DFT results

r2SCAN+rVV10 predicts that HfV2N (#129) has a density of 9.49 g/cm³, an energy above competing phases of -31 meV/atom, a cohesive energy of 6.37 eV/atom and a states at Fermi level of 0.57 per eV per atom.